Simulation summary

Within PBEsol, Zn substituting for Al in Ti2AlC MAX phase in P63/mmc (12.5% Zn) is found to have a density of states within about 0.4 eV of the Fermi energy of 0.437 states/eV per atom.